Calculated properties

DFT (LDA) gives TiV$_{3}$Mo$_{8}$ (No. 115) a net magnetic moment μ of 0.07 μB per atom. HISS gives a (0001)-oriented surface of Fe$_{6}$Ga (No. 166) (film thickness 17.1 Å) (remark: doubtful: it includes the strain energy of another functional's geometry) a surface energy of 2.28 J m-2. r2SCAN+rVV10 gives Sn$_{3}$GeSe$_{4}$ (No. 36) a mean bond length at the Ge site for 3-fold coordination of 2.567 Å. DFT-HSE06 predicts that ScAg$_{3}$Al$_{2}$ (No. 194) has a density of states N(E) averaged over approximately E$_{F}$ ± 0.4 eV of 0.351 states/eV per atom. rev-vdW-DF2 gives VSnS2Se2 (P2/m) a net magnetic moment μ of 0.13 μB per atom. DFT-r2SCAN predicts that a (10$\bar{1}$0)-oriented surface of Zr$_{2}$Ga (No. 194) (film thickness 12.5 Å) has a work function φ of 3.71 eV. DFT-PBEsol predicts that a film with its surfaces parallel to the (010) planes of Hf$_{2}$TiIrO$_{8}$ (thickness ≈ 10 Å, indexed as {110} in the underlying tetragonal cell, Se substituted for the outermost O) has a work function φ of 5.31 eV. optB86b-vdW predicts that Hf$_{4}$Bi$_{2}$AsP (No. 164) has a density of states N(E) averaged over approximately E$_{F}$ ± 0.4 eV of 0.301 states/eV per atom. DFT-PBEsol predicts that Bi substituting for Sb in TiV5Sb2 (P-4m2) (1 in 8) has a substitutional energy of 1.34 eV. DFT-PBEsol predicts that a (100)-oriented surface of Hf$_{2}$CrSi$_{2}$ (No. 127) (film thickness 9.6 Å) has a surface energy of 2.65 J m-2. DFT-HSE06 gives Cu on the Cd site (Cu$_{\mathrm{Cd}}$) in MgCdHg$_{2}$Se$_{4}$ (No. 121) (1 out of 4) a calculated max. energy gap near E$_{F}$ of 0.960 eV and a calculated occupied-unoccupied gap of 0.000 eV. DFT (LDA) predicts that La$_{8}$Sb$_{2}$Se$_{5}$S (No. 8) (dopants far apart) (remark: doubtful: it includes the strain energy of another functional's geometry) has an energy change ΔE on forming the pair from isolated defects of 0.040 eV. DFT-PBEsol predicts that a neutral N-site vacancy (V$_{\mathrm{N}}$) (next to 3 Nb and 3 Ta) in Ta$_{3}$Nb$_{2}$N$_{5}$ (No. 187) (supercell size: 40 atoms) has a density of states N(E) averaged over approximately E$_{F}$ ± 0.4 eV of 0.204 states/eV per atom. r2SCAN+D3(BJ) gives V substituting for Mo in 2H-MoSe2 (P63/mmc) (12.5% V) a unit cell dimension a of 3.308 Å, a c of 12.87 Å, an average distance from the dopant site to its 6 nearest neighbors of 2.478 Å and a relative change in mean atomic volume of -0.706 %. optB86b-vdW+U predicts that vanadium on the Cd site in cadmium oxide (No. 225) (1 out of 16) has a density of states N(E) averaged over approximately E$_{F}$ ± 0.4 eV of 0.151 states/eV per atom, an electron spin polarization in an energy window around E$_{F}$ of 83.85 %, a total spin magnetic moment of the cell of 2.338 μB and a largest on-site spin moment of 2.215 μB. GW (G0W0 from r2SCAN) predicts that Te on the Ge site (Te$_{\mathrm{Ge}}$) (6-fold site) in CaGe$_{2}$O$_{5}$ (No. 55) (1 out of 8) has a calculated max. energy gap near E$_{F}$ of 3.417 eV and a calculated occupied-unoccupied gap of 3.417 eV.